Compound; Symmetry; Case; Theory; Remark; Result
the gas-phase dissociative ionization e⁻ + MoCl2(NCMe)2 → MoCl(NCMe)2 + Cl⁺ + 2 e⁻; -; NCMe: acetonitrile; PBE0-D3(BJ)//ωB97X-D3(BJ); not checked against measurements; thermochemical threshold at 0 K 17.52 eV
Ga-doped wurtzite Al₀.₆₇Sc₀.₃₃N with Ga on 16.7% of cation sites; -; (0001) film, +1% epitaxial strain, one Al₂₄Sc₁₆Ga₈N₄₈ SQS supercell; r2SCAN+rVV10; not checked against measurements; "a-axis lattice parameter 3.302 angstrom; unit-cell edge c 4.986 angstrom"
gas-phase protolysis CoCp2 + HCOOH → Co(HCOO)Cp + CpH; -; -; ωB97X-D3(BJ); -; "change in entropy from reactants to products at 298 K and 1 bar 41.1 J/(mol K); zero-point energy correction to the reaction enthalpy -2.3 kJ mol⁻¹"
gas-phase dissociation Ni(CO)3(NCMe)⁺ → Ni(CO)3 + MeCN⁺; -; NCMe: acetonitrile; ωB97M-V//ωB97X-D3(BJ); "not checked against measurements; the double hybrid and the other functionals disagree; far from the other functionals"; dissociation energy at 0 K 5.90 eV
post-reaction complex of the ligand exchange RuCl₂(CO)₃ + AlH₃ → RuHCl(CO)₃ + AlH₂Cl in the gas phase; -; spin singlet; ωB97X-D3(BJ); -; "r_Al–Cl (bond formed during the reaction) 2.11 angstrom; aluminum-chlorine bond order from Mayer analysis for the bond that the reaction forms 1.14"
bare molybdenum(110); -; reaction SiMe2(nBu)(NMe2) → SiMe2(nBu)* + NMe2* (SiMe2(nBu)(NMe2) = butyl(dimethylamino)dimethylsilane), supercell area 1.12 nm², p_gas = 10 Pa; transition-state theory on rev-vdW-DF2//r2SCAN+rVV10; "this method missed its lab check on sticking probabilities; crowded by its periodic images; the product can fall back, so it assumes a further step that takes 1 s; with estimated vibrations"; "log10 of the net rate per site in s⁻¹ at 150 °C, for this reaction in the absence of competing ones 4.3; log10 of the net rate per site in s⁻¹ at 250 °C, for this reaction in the absence of competing ones 3.7; log10 of the net rate per site in s⁻¹ at 350 °C, for this reaction in the absence of competing ones 0.5; log10 of the net rate per site in s⁻¹ at 450 °C, for this reaction in the absence of competing ones -1.9"
the reaction Ru(C2H5)* + O* → Ru(CH3CH)* + OH* on Ru(10-11); -; -; harmonic transition-state theory on rev-vdW-DF2; "this method missed its lab check on barriers; the barrier may be too low, as DFT didn't follow the whole path"; "200 °C forward rate constant per site at unit coverages, log10(k/s⁻¹) -1.7; 300 °C forward rate constant per site at unit coverages, log10(k/s⁻¹) 0.8; 400 °C forward rate constant per site at unit coverages, log10(k/s⁻¹) 2.6; log10 k_b (s⁻¹ per site, unit coverages) at 300 °C 4.8"
amorphous HfO₂ network; -; one H2O molecule, at the minimum-energy site of one simulation cell, centre 2.08 Å from the closest atom of the guest-free glass, closest contact H···O = 1.43 Å; r2SCAN+rVV10; "not checked against measurements; a learned potential made the glass; bonds of the glass change; for the intact gas, which may also react with the glass"; "E_sol (vs. free gas, < 0 if bound) -0.90 eV; zero-point energy (ZPE) contribution to the energy of solution 0.10 eV"
copper(I) oxide (Cu₂O); No. 224; carbon-on-oxygen substitution (C_O); r2SCAN with HSE06 band edges; "spin-orbit coupling matters here, and is left out; the carriers probably lie mostly on the host's atoms"; "acceptor ionization energy (−/0) 1.27 eV; (−/0) defect level below the bottom of the conduction band 0.77 eV"
amorphous SiO₂ surface at a coverage of 4.1 OH per nm²; -; "N atom (in C4H12N, which has no bond to the surface; bonded to 2 H and 2 C; donating 2 H bonds to O) of reacted HNEt2 (turned into C4H12N (with H from the slab, with no bond to the surface)), θ = 0.69 nm⁻²"; PBEsol ΔSCF on r2SCAN+rVV10 geometries; "its lab check passed, but had no case like this; one small patch, and a learned potential made the glass; the surface is metastable, as it has a lower form; other products may be lower"; N 1s XPS peak position on a binding-energy scale zeroed at the adsorbate-free surface's vacuum level and calibrated with one measured line 407.12 eV
ordered In₀.₇₅Al₀.₂₅As; No. 215; copper-on-indium substitution (Cu_In), alloy with ordered site occupancies; r2SCAN+rVV10; the spin is unsure; "number of unpaired electrons in the 0 charge state 2; number of unpaired electrons in the -1 charge state 1; number of unpaired electrons in the -2 charge state 0.0; local magnetic moment on the Cu atom in charge state 0, within its PAW sphere 0.34 μ_B; local magnetic moment on the Cu atom in charge state -1, within its PAW sphere 0.24 μ_B"
(0001) surface of rhenium carrying 1.0 O per nm² on the terrace; -; etch step *ReO2 + *O → ReO3(g) (the Re is an adatom, and takes O from the terrace), periodic surface cell, 1.05 nm² in area; r2SCAN+rVV10; -; "interatomic Re-O distance in the activated complex (bond made by the reaction) 2.04 angstrom; Re–O separation at the saddle point (shortest of 3 bonds broken in the reaction) 2.12 angstrom; Re–O separation at the saddle point (longest of 3 bonds broken in the reaction) 4.47 angstrom; lower bound on ν‡, the imaginary frequency at the saddle point 79 cm-1"
a-InGaZnO₄ (low density, 5.53 g/cc); -; "O atom (of a hydroxyl; neighbours Zn at 2.01 Å (which has 4 O), Ga at 2.09 Å (5 O), In at 2.25 Å (6 O); H at 0.990 Å; 0.99 Å from the defect) at interstitial H (charge -1; as a hydroxyl; nearest metals Zn at 2.4 Å, Ga at 2.4 Å, Ga at 2.5 Å, Ga at 2.6 Å and In at 2.7 Å)"; LAK ΔSCF on r2SCAN geometries; "a learned potential made the glass; metals trap two of the electrons, and in HSE06 such forms are almost never as stable as charge +1; includes a lasting rearrangement of the glass; without the cell's charged background, about 0.2 eV higher per unit of positive charge"; ΔE_B(O 1s) with respect to the pristine-film O average 1.09 eV
TiO₂/HfO₂ superlattice (rutile phase, (110) stacking); -; cation planes per layer: 3 and 1 alternating, stress: 0, space group: Pm, axes: ideal rutile cell, a ≤ b; LDA; "not checked against measurements; the rutile cell can't hold a distortion that may lower it; its symmetry isn't settled; undoped rutile TiO2 comes out much too soft"; "mean polar displacement Δ_Ti along a 0.031 angstrom; polar displacement parallel to b averaged over titanium sites 0.031 angstrom; c component of the average Ti polar displacement 0.018 angstrom"
asymmetric 21.8° grain boundary (1 -5 3)/(1 -17 5) (Σ21) in bcc W; -; -; PBEsol + Landauer transport; the same calculation in r2SCAN missed its lab check; "specific resistance 1.23 fΩ m²; mean electron reflection probability for incidence from the (1 -5 3) grain 52.8 %; mean electron reflection probability for incidence from the (1 -17 5) grain 54.5 %; specific Landauer conductance (per unit area) 0.4347 ×10¹⁵ S/m²"
zinc blende silicon carbide; -; zinc-on-carbon substitution (Zn_C), 1×10²⁰ cm⁻³ defects in the +4 charge state, Zn displaced on relaxation into an interstitial–vacancy-like pair, without phonon–carrier scattering; HSE06 (partly with r2SCAN force constants) + T-matrix and Boltzmann transport; "the same calculation in r2SCAN missed its lab check on dopants that give free carriers; the defect's scattering is probably a little low; may not be converged in the phonon mesh; from a small supercell, whose images affect the defect strongly"; κ_L (300 K, defect IFC perturbation only) 211 W/m-K
aqueous Si-O scission with H₂PO₄⁻ as the etching species (Si(OH)₂F-OSiH₃ cluster for SiO₂); -; with 3 extra explicit water molecules and 1 M etchant, via an associative route; LC-ωPBE-D3(BJ)/SMD//B3LYP-D4; this method missed its lab check; "ΔG_RC relative to isolated reactants (T = 25 °C) 2.9 kJ mol⁻¹; free energy of the Si–O bond-forming transition state TS1 relative to the isolated reactants at 25 °C 15.5 kJ mol⁻¹; G_rel of the 1st intermediate (adduct, T = 25 °C, referenced to separated reactants) 3.5 kJ mol⁻¹; ΔG(IM2) relative to isolated reactants (adduct, T = 25 °C) 41.2 kJ mol⁻¹; Gibbs energy ΔG of the Si–O bond-breaking transition state TS3 at 25 °C referenced to infinitely separated reactants 46.3 kJ mol⁻¹; ΔG_PC relative to isolated reactants (T = 25 °C) 12.8 kJ mol⁻¹"
O-doped wurtzite Al₀.₇₅Sc₀.₂₅N with O on 6.25% of anion sites and charge-compensating vacancies on 2.08% of cation sites; -; (0001) film, -1% epitaxial strain, one Al₃₅Sc₁₂N₄₅O₃ SQS supercell; r2SCAN; the same calculation in r2SCAN+rVV10 missed its lab check; "ordinary component of the high-frequency dielectric tensor, E ⊥ c 4.63; extraordinary component of the high-frequency dielectric tensor, E ∥ c 4.79"
pre-reaction complex of the gas-phase protolysis RhCl₃ + HI → RhCl₂I + HCl; -; spin singlet; r2SCAN-D4//ωB97X-D3(BJ); "not checked against measurements; a ground state's spin is unsure"; enthalpy minus the summed enthalpies of the isolated reactants, all at 298 K -54.0 kJ mol⁻¹
Si-terminated C54-TiSi₂(111) surface with one Si atom at 4.4 Å depth replaced by In; -; lattice parameters a < b < c; rev-vdW-DF2; the clean surface is partly reconstructed; "In height above the topmost atoms of the clean surface -4.31 angstrom; off-site relaxation distance of indium 0.08 angstrom; nearest In–Si separation 2.59 angstrom; nearest In–Ti separation 2.66 angstrom; q_Bader(In) -0.16 e; maximum displacement of the host atoms 0.20 angstrom"
F_int in a W/o-Hf₀.₅Zr₀.₅O₂/W capacitor with (001)-oriented electrodes; -; separation of 1.9 Å from the electrode's top atomic plane facing interface 1, areal concentration 7.5×10¹³ cm⁻²; PBEsol; "one site in one model; not checked against measurements"; defect formation energy at the electrode Fermi level, referenced to F₂ molecules -4.36 eV
aqueous conversion of [ZnI(H2O)5]⁺ (octahedral, singlet) to [ZnI(H2O)3]⁺ (tetrahedral, singlet); -; balancing H2O in the liquid state; PBE0-D3(BJ)/SMD//B3LYP-D4 with no outer waters; not checked against measurements; Gibbs energy change under standard-state conditions at 25 °C -5.3 kJ mol⁻¹
amorphous Si3N4 with 4.3 NH2 and 4.3 NH per nm²; -; "reaction N-H* + HfCl4 → N-HfCl3* + HCl at a full inhibitor layer of benzotriazole (bound by benzotriazole + NH2* → C6H4N3* + NH3; 3.4 per nm²), 1.16 nm² cell"; ωB97M-V//r2SCAN+rVV10; "not checked against measurements; from a constrained structure, not a true saddle; its edge-sharing tetrahedra may be unusually reactive; one patch of a glass that a learned potential made; the slab has a lower form"; "E_TS − E(separated reactants) 1.09 eV; barrier height measured from the adsorbed state 1.86 eV; E_TS(inhibited) − E_TS(uninhibited), each at its best site 2.42 eV"
interstitial H in amorphous In-Zn oxide (In:Zn = 1:5); -; mean over sites; HSE06; "a learned potential made the glass; probably too shallow; leaves out levels buried in the valence band, so may be too shallow"; Kohn-Sham eigenvalue of the occupied H state minus E_CBM (q = -1) -1.62 eV